Calculated properties

We ran r2SCAN+D3(BJ) on a freestanding sheet of tetragonal VSiTe (No. 129) (3-layer stack) (remark: doubtful) and found that its cleavage energy is 0.57 J/m². We ran r2SCAN+D3(BJ) on a freestanding sheet of rhombohedral NiTe (No. 160) (number of layers: 1) and found that its cleavage energy is 0.63 J/m². When a freestanding sheet of monoclinic TiCu2Te3 (No. 11) (number of layers: 1) is calculated with r2SCAN+D3(BJ), the cleavage energy is 0.40 J/m². We ran rVV10 on a freestanding sheet of monoclinic VMoSeTe3 (No. 12) (number of layers: 1) and found that its cleavage energy is 0.47 J/m².